Simulation summary

compound, space group, system, functional, remark, average electron effective mass [m0]
TaSbO5, Cmcm, -, PBE, -, 0.46
BaAl2ZrO6, R32, at 1.5 GPa, PBEsol, -, 1.11
cubic SnTiO3, Pm-3m, -, WC, doubtful, 0.64
Mg4SnGeSi2N8, P1, +2% uniaxial strain along [001], PBEsol, -, 0.29
SrAl2ZrO6, I-42m, -, r2SCAN, -, 1.22
BaPbTi2O6, Fm-3m, -, BLYP, doubtful, 0.62
Cd4SSeTe2, Pm, at 0.5 GPa, PBE, -, 0.06
InGaAlP3, Cm, -1.6% biaxial strain in the (100) plane, r2SCAN, -, 0.34
AlNbO4, P-4m2, -, PBE, doubtful, 0.72
InGa2N3, I-4m2, -1% uniaxial strain along [001], PBE, -, 0.07
Zn2SSe, P3m1, "-4.5% biaxial strain in the (0001) plane, other dimensions held", PBEsol, -, 0.15
LuScSi2O7, C2, -1.6% biaxial strain in the (010) plane, PBEsol, doubtful: the differences between the cells may be largely numerical noise or rounding, 2.10
BN, P-6m2, +1% biaxial strain in the (0001) plane, LDA, "doubtful: the k-points may have missed a band edge, or a crossing of bands", 0.84
BaSrNBr, R3m, -, PBEsol, -, 0.57
Na2Zn2CSe, P4mm, +1.2% uniaxial strain along [001], RPBE+D3, -, 0.12
ordered Sn0.2Si0.8C, R3m, -, PBE, -, 0.39
SnGeN2, Ima2, "+3% biaxial strain in the (010) plane, other dimensions held", PBEsol, -, 0.29
Al3P2As, P3m1, -, PBE, -, 0.33
In2Ga3P4As, Imm2, +1.6% biaxial strain in the (010) plane, revPBE, -, 0.06
orthorhombic NaOH, -, -1.5% uniaxial strain along [100], revPBE+D3(BJ), -, 0.52
GeSi11, Cm, -, GFN1-xTB (tight binding), doubtful, 0.33
GaAlSb2, Pmn21, -, PBE, -, 0.03
Ga4P2AsSb, Cm, -, PBEsol, doubtful: the gap is so narrow that the bands may be inverted, 0.06
RbScO2, P6_3/mmc, -, PBE, -, 0.70